Simulation summary

amorphous InGaZnO4, Zn atom (bonded to 4 O; to 5 O without the defect; 2.42 Å from the defect) at an O vacancy (charge 0; the missing O was bonded to 2 In, 1 Ga and 1 Zn; nearest metals In at 2.0 Å, In at 2.1 Å, Ga at 2.4 Å, Zn at 2.4 Å and In at 3.2 Å)
functional: DFT (r2SCAN)
remark: not checked against measurements; a learned potential made the glass; with the core hole its sign may differ
initial-state Zn 1s binding-energy shift (relative to its element's mean in the defect-free film): 0.34 eV
initial-state Zn 1s binding-energy shift (relative to the same atom without the defect): 0.14 eV